Calculated properties

- iridium, interstitial hydrogen atom (Hᵢ), in the lowest form on its migration path: r²SCAN (remark: the same calculation in PBEsol missed its lab check) relaxation volume 2.6 Å3
- the gas-phase dissociative electron attachment e⁻ + Si2H5Cl → SiH2Cl + SiH3⁻, parent molecule: chlorodisilane: B2GP-PLYP-D3(BJ)//ωB97X-D3(BJ) (remark: not checked against measurements) E_th (thermochemical, 0 K) 1.96 eV
- clean TiN(100), reaction C4H9S* → C4H9* + S* at a full inhibitor layer of butanethiol (bound by BuSH → C4H9S* + ½ H2; 5.6 per nm²), 1.78 nm² cell: transition-state theory on optB88-vdW//r2SCAN+rVV10 (remark: r2SCAN+rVV10 missed its lab check on layers' densities and losses) common logarithm of the forward-reaction rate coefficient in s⁻¹ at 250 °C -9.1
- an isolated pair of neutral Ni and W atoms, lowest electronic state found, classical scattering by the repulsive part of the potential, by centre-of-mass energy: scalar-relativistic ωB97M-V (remark: not checked against measurements) transport cross section at 100 eV 3.99 Å², transport cross section at 300 eV 2.64 Å², transport cross section at 1000 eV 1.56 Å², transport cross section at 3000 eV 0.881 Å²
- amorphous oxide of In and Ga in the atomic ratio 1:5, Ga atom (neighbours O at 1.88, 1.90, 1.90, 1.99 and 2.07 Å; nearest metal Ga at 2.91 Å; 3.92 Å from the defect) at an O vacancy (charge +1; the missing O was bonded to 3 Ga; nearest metals Ga at 1.5 Å, Ga at 1.9 Å, Ga at 2.1 Å, Ga at 3.2 Å and Ga at 3.5 Å): HSE06 on r2SCAN geometries (remark: not checked against measurements; a learned potential made the glass; this method's Ga and In couplings were 30 to 70% too small in two measured radicals; the isotropic part lacks core polarization; this form is never the stable one in HSE06) ⁶⁹Ga isotropic HFC constant 33.2 MHz, principal value of A(⁶⁹Ga) with the smallest magnitude 31.3 MHz, ⁶⁹Ga HFC tensor principal value of intermediate magnitude 31.6 MHz, principal value of A(⁶⁹Ga) with the largest magnitude 36.7 MHz
- bare Ru(0001), isopropoxodimethylaluminium adsorbed on a full inhibitor layer of bis(dimethylamino)dimethylsilane (bound by SiMe2(NMe2)2 → SiC6H17N2* + ½ H2; 1.9 per nm²), 1.57 nm² cell: r2SCAN+rVV10 (remark: not checked against measurements) molecular adsorption energy (negative if bound) -1.27 eV
- BH₃ adsorbate on a substrate-free MoS₂ monolayer, coverage 0.72 per nm², intact: ωB97M-V//r2SCAN+rVV10 (remark: not checked against measurements; counts from the monomer, though the vapour can be largely dimers) E_ad (negative values indicate attraction to the surface) -0.65 eV
- h-boron nitride in P6₃/mmc, no. 194, gadolinium substitutional on boron (GdB), with the pure elements as reservoirs: HSE (remark: the guest's 4f shell is frozen; not checked against measurements) formation energy ΔE_f with the Fermi level at the center of the bandgap 3.99 eV, thermodynamically stable charge state at E_F = E_VBM + E_g/2 0.00 e, energy of formation for net charge +1 with the electron chemical potential at the VBM 3.33 eV, energy of formation for net charge 0 with the electron chemical potential at the VBM 3.99 eV, energy of formation for net charge -1 with the electron chemical potential at the VBM 9.10 eV